{"formula": "Mn2Ga2Si(0001) slab", "sg": "P-3m1", "case": "5.0 Å film", "xc": "DFT (r2SCAN)", "largest atomic spin magnetic moment [Bohr magnetons]": 3.579}
{"formula": "MgCd3S2Se2", "sg": "R3m", "xc": "DFT-PBEsol", "electron band mass [m_0]": 0.11}